Calculated properties

[ωB97M-V//ωB97X-D3(BJ)] gas-phase protolysis NbH3Cp2 + HI → NbH3CpI + CpH (remark: this method missed its lab check on transition metals' reaction enthalpies): ΔHr(T = 298 K) = 92.7 kJ mol⁻¹, reaction free energy ΔG at 100 °C and 1 bar = 72.2 kJ mol⁻¹, reaction free energy ΔG at 200 °C and 1 bar = 67.2 kJ mol⁻¹, reaction free energy ΔG at 300 °C and 1 bar = 62.3 kJ mol⁻¹, reaction free energy ΔG at 400 °C and 1 bar = 57.6 kJ mol⁻¹
[CCSD(T)//ωB97X-D3(BJ)] gas-phase proton-transfer reaction TiBr2I2 + HI → TiBrI3 + HBr (remark: the same calculation in ωB97M-V missed its lab check on transition metals' reaction enthalpies): ΔHr(T = 298 K) = 6.4 kJ mol⁻¹
[r2SCAN-D4//ωB97X-D3(BJ)] the gas-phase protolysis Hf(N(CH3)2)3Cp + HCl → Hf(N(CH3)2)2CpCl + HN(CH3)2 (remark: the same calculation in ωB97M-V missed its lab check on transition metals' reaction enthalpies): ΔHr(T = 298 K) = -116.5 kJ mol⁻¹
[PW6B95-D3(BJ)//ωB97X-D3(BJ)] gas-phase proton-transfer reaction HfI4 + HCOOH → Hf(HCOO)I3 + HI (remark: the same calculation in ωB97M-V missed its lab check on transition metals' reaction enthalpies): ΔHr(T = 298 K) = -6.5 kJ mol⁻¹
[ωB97M-V//ωB97X-D3(BJ)] gas-phase protolysis Sc(Me-amd)3 + HI → Sc(Me-amd)2I + HMe-amd, HMe-amd: N,N'-dimethylacetamidine, Me-amd: N,N'-dimethylacetamidinate (remark: this method missed its lab check on transition metals' reaction enthalpies): ΔHr(T = 298 K) = -40.4 kJ mol⁻¹, reaction free energy ΔG at 100 °C and 1 bar = -60.7 kJ mol⁻¹, reaction free energy ΔG at 200 °C and 1 bar = -66.6 kJ mol⁻¹, reaction free energy ΔG at 300 °C and 1 bar = -72.5 kJ mol⁻¹, reaction free energy ΔG at 400 °C and 1 bar = -78.4 kJ mol⁻¹
[CCSD(T)//PBE0-D3(BJ)] the gas-phase reaction NiCp2 + HF → NiCpF + CpH (remark: not checked against measurements; the program warned about an electronic state): 298 K reaction enthalpy = 82.7 kJ mol⁻¹
[r2SCAN-D4//ωB97X-D3(BJ)] oxidative addition reaction Rh(CH2CHCH2)(CO)2 + SiHCl3 → RhH(CH2CHCH2)(SiCl3)(CO)2 in the gas phase (remark: the same calculation in ωB97M-V missed its lab check on transition metals' reaction enthalpies; a species has a lower, rearranged form): ΔHr(T = 298 K) = -45.6 kJ mol⁻¹
[r2SCAN-D4//ωB97X-D3(BJ)] gas-phase abstraction Ni(Me-amd)2 + OH → Ni(CH3NC(CH3)NCH2)(Me-amd) + H2O, Me-amd: N,N'-dimethylacetamidinate (remark: the same calculation in ωB97M-V missed its lab check on transition metals' reaction enthalpies; spin-contaminated): ΔHr(T = 298 K) = -146.1 kJ mol⁻¹